Computed values

Crystal, Space group, Case, Theory, Result
inverse Heusler Fe2CoGa, -, -, "r2SCAN, Reuss's bound at 300 K", Reuss bulk modulus at 300 K by r2SCAN 158.1 GPa
Rb2MgCl4, Pnma, -, DD-r2SCANH with spin-orbit coupling, excess of the least direct gap over the band gap by DD-r2SCANH 0.03 eV
Ti3W, P21/m, -, r2SCAN, density 8.09 g/cm³; energy above competing phases 69 meV/atom; cohesive energy 5.46 eV/atom; states at Fermi level 1.42 per eV per atom
Sc5Hf2N7, Immm, -, PBEsol, volume 11.2 Å³/atom
GaAlGeSiAs2, P3m1, -, r2SCAN, lattice thermal conductivity in its best direction at 300 K by the Boltzmann equation in r2SCAN 49.82 W/(m K)
mcbirneyite (Cu3V2O8), -, -, r2SCAN+U, net moment 0.00 μB/atom
NaC6, P6/mmm, spin-orbit: if heavy, r2SCAN with the coupling to phonons, "Sommerfeld coefficient γ in r2SCAN, with any correction for spin-orbit coupling 6.83 mJ/(mol K²)"
TiMo2, I4/mmm, -, G0W0@r2SCAN, lifetime of electrons at 2 eV by G0W0 10.9 fs; inelastic mean free path of electrons at 2 eV by G0W0 5.6 nm; inelastic mean free path of electrons at 5 eV by G0W0 1.0 nm; lifetime of holes at 2 eV by G0W0 5.1 fs; inelastic mean free path of holes at 2 eV by G0W0 1.4 nm
Sn2GeTe3, Pnma, -, perturbation theory (r2SCAN), "electronic permittivity, as AMSET was given it 16.2"
TlTmS2, R-3m, -, "PBEsol, with HSE06's band energies", "acoustic phonons' share of the holes' resistance, to the nearest 5% 0.00 %; momentum relaxation time of holes 16 fs; hole mobility along c, where the crystal is tetragonal, trigonal or hexagonal 130 cm²/(V s); hole mobility from full matrix elements, along the best axis 130 cm²/(V s); size of the Seebeck coefficient with 10¹⁸ holes per cm³, by that model 340 μV/K; holes' density-of-states mass on HSE06's bands 0.39 mₑ"
Ga4SnSb2Se, I-42m, -, strained cells' stresses (r2SCAN+rVV10), "longitudinal modulus, as AMSET was given it 95 GPa"
CuPt-type In0.5Ga0.5P, -, -, r2SCAN, lattice thermal conductivity along a at 300 K by the Boltzmann equation in r2SCAN 45.74 W/(m K); lattice thermal conductivity along b at 300 K by the Boltzmann equation in r2SCAN 45.74 W/(m K); lattice thermal conductivity along c at 300 K by the Boltzmann equation in r2SCAN 42.45 W/(m K); free path beyond which half of the heat is carried at 300 K by the Boltzmann equation in r2SCAN 332.1 nm; mean lattice thermal conductivity with one isotope of each element at 300 K by the Boltzmann equation in r2SCAN 45.84 W/(m K); share of the heat-carrying phonons' scattering that is by four-phonon collisions at 300 K by the Boltzmann equation in r2SCAN 20.1 %
NaAg3Si2O6, Pca21, -, HSE06, calculated band gap 2.52 eV
NbW2, I4/mmm, -, r2SCAN, net moment 0.00 μB/atom
K2BiNbO6, Fm-3m, (210) face, r2SCAN, ionization energy 5.19 eV
Mo2SiSe2S4, Pc, -, optB86b-vdW, density 3.95 g/cm³; energy above competing phases 38 meV/atom
GaGeCN, P3m1, temperature: 300, r2SCAN, lattice thermal conductivity in its best direction at 300 K by the Boltzmann equation in r2SCAN 187.93 W/(m K); mean lattice thermal conductivity with one isotope of each element at 300 K by the Boltzmann equation in r2SCAN 260.44 W/(m K); share of the heat-carrying phonons' scattering that is by four-phonon collisions at 300 K by the Boltzmann equation in r2SCAN 3.0 %; free path beyond which half of the heat is carried at 300 K by the Boltzmann equation in r2SCAN 456.0 nm; lattice thermal conductivity along a at 300 K by the Boltzmann equation in r2SCAN 187.93 W/(m K); lattice thermal conductivity along b at 300 K by the Boltzmann equation in r2SCAN 187.93 W/(m K)
Na2SrCaHg2Bi2, I-42d, -, r2SCAN+rVV10, density 7.19 g/cm³; energy above competing phases 0 meV/atom; cohesive energy 2.32 eV/atom
UNbO5, Pbcm, -, HSE06, calculated band gap 3.14 eV
Ta2W3Si10, I4/mmm, (110) face, r2SCAN+rVV10, surface energy 2.68 J/m2
Cs2RbGaOS2, P21/c, -, DD-r2SCANH with spin-orbit coupling, excess of the least direct gap over the band gap by DD-r2SCANH 0.11 eV
BaMg3Ag2, P6/mmm, -, r2SCAN, shear modulus 18 GPa; Young's modulus 46 GPa
Zr2Ni2InBi, I-42d, -, r2SCAN+rVV10, net moment 0.00 μB/atom
ZnBeSe2, P-4m2, -, r2SCAN+rVV10, density 4.91 g/cm³; energy above competing phases 26 meV/atom; cohesive energy 3.60 eV/atom
AlMoO4, Cmmm, start: r²SCAN, G0W0@r2SCAN, band gap by G0W0 from r2SCAN 1.44 eV; least direct gap within one spin by G0W0 from r2SCAN 1.48 eV; splitting of the conduction edge between the spins by G0W0 from r2SCAN 0.00 eV; splitting of the valence edge between the spins by G0W0 from r2SCAN 0.00 eV
Ag4Pd4Au2Po4Te7, P-3m1, -, r2SCAN+rVV10, energy of formation -0.09 eV/atom
Ti2Ag5C, P-3m1, spin-orbit: if heavy, r2SCAN, "resistivity at 300 K of a square wire 8 nm wide in r2SCAN, with any correction for spin-orbit coupling 24.3 μΩ cm"
Fe5Ti2WO12, P1, -, r2SCAN+U, energy above competing phases 22 meV/atom
TiAuIn, F-43m, -, r2SCAN, density 9.60 g/cm³; energy above competing phases 4 meV/atom; cohesive energy 3.89 eV/atom
Co3Ge3Si4, Im-3m, -, r2SCAN, net moment 0.00 μB/atom
ZnAlNOF6, C2/m, -, r2SCAN+rVV10, shear modulus 32 GPa; Young's modulus 81 GPa
Ag2PdO3, R32, "temperature: 900, bands: hse06, doping: 19", r2SCAN's bands fitted to HSE06's (with spin-orbit coupling), "band gap of the bands used, in HSE06 with spin-orbit coupling, negative for an overlap 1.29 eV"